Simulation summary

We ran HSE06 on Fe on Ga's site next to interstitial Li in β-Ga2O3 in C2/m (in its lowest form at each charge) (remark: the supercell may bias an open shell's anisotropy; not checked against measurements) and found that its defect level E(+1/0) − E<sub>v</sub>, hydrostatic strain with ΔV/V₀ = -1.5% is 3.106 eV, its defect level E(+1/0) − E<sub>v</sub>, hydrostatic strain with ΔV/V₀ = +1.5% is 3.032 eV, its CTL (+1/0) referenced to the valence band edge, -2% in-plane biaxial strain on (001) is 3.138 eV, its CTL (+1/0) referenced to the valence band edge, +2% in-plane biaxial strain on (001) is 2.897 eV, its ε(+1/0) − E<sub>VBM</sub> under [100] uniaxial stress at -1% strain is 3.073 eV and its ε(+1/0) − E<sub>VBM</sub> under [100] uniaxial stress at +1% strain is 3.064 eV.